First-principles data

## orthorhombic InGa$_2$N$_3$ (Cmc2$_1$)
r2SCAN results
phononic thermal conductivity κ$_{ph}$ parallel to the crystallographic a axis at 300 K from the BTE at the r2SCAN level: 62.91 W/(m K)
phonon thermal conductivity along b at 300 K from r²SCAN Boltzmann transport calculations: 67.31 W/(m K)
c-axis lattice thermal conductivity at 300 K from the Boltzmann transport equation with r2SCAN: 68.96 W/(m K)
mean free path above which phonons carry half of the heat at 300 K (Boltzmann transport, r²SCAN): 441.1 nm
isotopically pure average lattice thermal conductivity at 300 K (r2SCAN, BTE): 70.22 W/(m K)
fractional four-phonon contribution to the inverse lifetime of heat-carrying phonons at 300 K from Boltzmann transport theory at the r2SCAN level: 3.5 %

## orthorhombic Cu$_2$GeSeS$_2$ (Imm2)
r2SCAN results
calculated density: 4.91 g cm⁻³
decomposition energy (negative if stable): 2 meV/atom
cohesive energy per atom: 3.73 eV atom⁻¹

## triclinic InSe$_3$ (P1)
rev-vdW-DF2 results
formation energy: -0.25 eV atom⁻¹

## Hf3GeN (Cmcm)
r2SCAN results
clean-limit coherence length (r2SCAN): 1051 nm
London magnetic penetration depth of the defect-free crystal: 68 nm
r2SCAN product λ⟨ω²⟩ of EPC constant and mean square phonon frequency: 313 meV²
logarithmic average phonon frequency ω$_{log}$ in r2SCAN: 18.9 meV